Simulation summary

DFT (r2SCAN) predicts that a Ga atom (bonded to 4 O; 3.56 Å from the defect) at an O vacancy (charge +2; the missing O was bonded to 1 In and 3 Zn; nearest metals In at 2.2 Å, Zn at 2.3 Å, Zn at 2.4 Å, Zn at 2.5 Å and Ga at 3.6 Å) in a-InGaZnO₄ (low density, 5.24 g/cc) (remark: not checked against measurements; a learned potential made the glass; includes a lasting rearrangement of the glass; without the cell's charged background, about 0.2 eV higher per unit of positive charge; with the core hole its sign may differ) has a Ga 1s binding energy shift in the initial-state approximation, relative to the Ga mean in the pristine film of 0.22 eV and an initial-state ΔBE(Ga 1s) vs. the same atom without the defect of 0.21 eV.